Computed values

* Fe3Sn2Sb (space group P6/mmm): PBE density 7.99 g/cm³, cohesive energy 3.92 eV/atom, states at Fermi level 0.69 per eV per atom
* K2Li2PbO4 (space group P-1): r2SCAN density 4.30 g/cm³, energy above competing phases 35 meV/atom, cohesive energy 3.67 eV/atom
* Cs2PdI5 (space group P4/mmm): r2SCAN density 4.47 g/cm³, energy above competing phases 7 meV/atom, cohesive energy 2.49 eV/atom
* LiCoCrO4 (space group P4122): r2SCAN density 4.64 g/cm³, cohesive energy 4.94 eV/atom
* Sr2Mn3AsP3 (space group Imm2): r2SCAN density 4.51 g/cm³, energy above competing phases -15 meV/atom, cohesive energy 3.91 eV/atom
* KAsSeS (space group P1): rev-vdW-DF2 density 3.26 g/cm³, energy above competing phases -4 meV/atom
* Y3Mg2Sn3 (space group P63/mcm): r2SCAN density 5.23 g/cm³, energy above competing phases 112 meV/atom, cohesive energy 3.81 eV/atom, states at Fermi level 0.18 per eV per atom
* SrHg3 (space group P63/mmc): r2SCAN+rVV10 density 10.86 g/cm³, energy above competing phases -11 meV/atom, cohesive energy 1.52 eV/atom, states at Fermi level 0.50 per eV per atom
* HfIr (space group Cmcm): r2SCAN density 17.33 g/cm³, energy above competing phases 57 meV/atom, cohesive energy 7.74 eV/atom, states at Fermi level 0.51 per eV per atom
* Na3Co2S4 (space group Cm): r2SCAN density 2.68 g/cm³, energy above competing phases 80 meV/atom, cohesive energy 3.56 eV/atom, states at Fermi level 0.32 per eV per atom
* FeTiRuO6 (space group Cmmm): r2SCAN+U density 5.28 g/cm³, energy above competing phases 13 meV/atom
* YFe3Si2 (space group P6/mmm): r2SCAN density 6.03 g/cm³, cohesive energy 5.03 eV/atom, states at Fermi level 0.201 per eV per atom